First-principles data

| Compound | Space group | Theory | Volume-normalized absorption cross section of a small nanosphere in water (400–700 nm) [μm²/μm³] | Volume-normalized absorption cross section of a small nanosphere in water (700–1350 nm) [μm²/μm³] |
|---|---|---|---|---|
| Fe₃Ir₄ | No. 139 | r²SCAN | 9.8 | 2.8 |
| Y₂Ru₂Si₂C | No. 12 | r²SCAN | 14 | 5.8 |